According to DFT-HSE06, a neutral indium antisite on the calcium site (InCa) in Ca1 In2 Pd4 Sr1 (P-6m2, #187) (32-atom cell, μi = μi(pure element)) (remark: doubtful: it includes the strain energy of another functional's geometry) has a defect formation energy of 0.94 eV.
At the r2SCAN+rVV10 level, a neutral chromium vacancy (VCr) in Cr1 Ni6 Sb1 (P4/mmm, #123) (32-atom cell, μi = μi(pure element)) (remark: doubtful: it includes the strain energy of another functional's geometry) shows a defect formation energy of 1.78 eV.